Simulation summary

Formula & Space group & Case & Method & Result \\
\hline
VFeBa$_2$O$_6$ & Pmm2 & -2.4% uniaxial strain along [100] & DFT-PBEsol & length of lattice vector a 3.785 angstrom; cell length b 8.142 angstrom; lattice parameter c 4.023 angstrom; density 6.396 g/cm3; average nearest-neighbor distance 2.026 angstrom; shortest V–neighbor distance in the first coordination shell 1.705 angstrom \\
Ti$_2$Zr$_2$Si$_3$Ge & Pm & +1.2% biaxial strain in the (100) plane & PET-OMat-S (machine-learned potential) & E$_{strain}$ 3.543 meV/atom; direction-averaged in-plane stress σ$_{ip}$ (positive for tension) 2.838 GPa \\